DFT results

Q: What does r²SCAN give for orthorhombic Cu8SiS6?
A: The energy separation between the two highest valence bands is 0.11 eV.

Q: What does r²SCAN give for Hf2(PO4)2(SeO4) [Cc]?
A: The energy separation between the two highest valence bands is 0.07 eV.